Simulation summary

[rev-vdW-DF2] CHCHC on N/Ti-terminated TiN(100) (remark: this method missed its lab check): formation energy ΔE_f with respect to gaseous CH4 and H2 = 5.18 eV
[r2SCAN+rVV10] RuO4 on an unpassivated Si(100) wafer surface, p(2×2) with buckled dimers, coverage 0.85 per nm², reacted: 4 of its O on 1 Si, inserted into a surface bond, and in the surface 1 Si-Si bond opened: non-local dispersion part of the adsorption energy = -0.31 eV